DFT-LDA predicts that Nb$_4$AgSnC$_2$ (P$\bar{6}$m2) has a mean density of states in a window of roughly ±0.2 eV centred on E$_F$ of 0.542 states/eV per atom.

r2SCAN+rVV10 gives a neutral vacant Cl site (Va$_{Cl}$) (site 1 of 2) in Na$_2$SrSnCl$_6$ (R3) (supercell of 30 atoms) a net μ$_{spin}$ per cell of 1 μB and a largest single-site spin moment (m$_{max}$) of 0.303 μB.

GGA-PBEsol predicts that ScGe$_3$(001) surface (Cmcm) (film thickness 3.8 Å) has a surface formation energy of 1.02 J/m².

GGA-PBEsol gives AgGe$_2$As$_3$(010) surface (Cc) (film thickness 12.2 Å) (remark: doubtful: this method may have relaxed the cell to another structure than the given one) a surface formation energy of 0.56 J/m².